Calculated properties

We ran PBEsol on AgYSSe (R3m) and found that its hole mass (harmonic mean over directions) is 0.295 m_e, its shear modulus (Hill average) is 19.37 GPa, its Young's modulus (Hill average) is 53.40 GPa, its elastic constant C11 is 129.9 GPa and its elastic constant C12 is 57.88 GPa. When Zn2Cd2SeTe3 (C2) is calculated with PBEsol, the hole mass (harmonic mean over directions) is 0.160 m_e, the shear modulus (Hill average) is 19.01 GPa, the Young's modulus (Hill average) is 50.40 GPa, the Poisson's ratio (Hill average) is 0.326 and the longitudinal speed of sound in a polycrystal is 3.566 km/s. When Na2TlPSe4 (I-42m) is calculated with PBEsol (remark: doubtful), the hole mass (harmonic mean over directions) is 1.025 m_e. When Na2YSbO4 (P2/m) is calculated with vdW-DF2, the hole mass (harmonic mean over directions) is 1.087 m_e, the shear modulus (Hill average) is 43.39 GPa, the Young's modulus (Hill average) is 109.3 GPa, the Poisson's ratio (Hill average) is 0.259 and the longitudinal speed of sound in a polycrystal is 5.463 km/s. We ran r2SCAN on Mg5ZnS2Te4 (P3m1) and found that its hole mass (harmonic mean over directions) is 0.487 m_e. We ran vdW-DF-cx on In5Al3P8 (Cm) and found that its hole mass (harmonic mean over directions) is 0.248 m_e. When Sr2AsCl (R-3m) is calculated with LDA, the hole mass (harmonic mean over directions) is 0.513 m_e. We ran PBEsol on RbAu2PSe4 (I222) and found that its hole mass (harmonic mean over directions) is 0.459 m_e. We ran r2SCAN on Li3Nb2VCo3Al3 (Imm2) (remark: doubtful) and found that its hole mass (harmonic mean over directions) is 0.405 m_e. When CaO3 (Aea2) is calculated with LDA, the hole mass (harmonic mean over directions) is 1.733 m_e, the shear modulus (Hill average) is 29.69 GPa, the Young's modulus (Hill average) is 80.33 GPa, the Poisson's ratio (Hill average) is 0.353 and the longitudinal speed of sound in a polycrystal is 6.355 km/s. We ran r2SCAN on Zn3NCl2I (Pm) (remark: doubtful) and found that its hole mass (harmonic mean over directions) is 0.510 m_e. We ran optB88-vdW on RbICl2 (P63/mmc) and found that its hole mass (harmonic mean over directions) is 2.095 m_e, its elastic constant C11 is 11.01 GPa, its elastic constant C12 is 8.77 GPa, its elastic constant C13 is 11.35 GPa and its elastic constant C33 is 21.05 GPa. When MgZn2CdTe4 (Pm) is calculated with PBEsol, the hole mass (harmonic mean over directions) is 0.233 m_e, the shear modulus (Hill average) is 17.01 GPa, the Young's modulus (Hill average) is 45.11 GPa, the highest zone-centre vibration of the computed cell is 265.2 cm⁻¹, the energy of mixing from MgZn3Te4 and MgCd3Te4 in the Amm2 structure is 8.786 meV/atom and the Poisson's ratio (Hill average) is 0.326. When MgZn2S2Te (Imm2) is calculated with LDA, the hole mass (harmonic mean over directions) is 0.569 m_e. We ran rMS-RPBEl on AuAlSeS (P-1) and found that its hole mass (harmonic mean over directions) is 0.409 m_e and its energy of mixing from AuAlS2 and AuAlSe2 in the C2/c structure is 16.45 meV/atom. When CdAsSe3 (R-3) is calculated with rVV10 (remark: doubtful), the hole mass (harmonic mean over directions) is 0.651 m_e.